Computed values

Q: What does rVV10 give for ZnNi₄AlP in No. 123?
A: The DOS within ~0.2 eV of E_F is 0.711 states/eV per atom.

Q: What does HISS give for Zr₂CoNi in No. 11 (at 4 GPa)?
A: The DOS within ~0.2 eV of E_F is 0.580 states/eV per atom.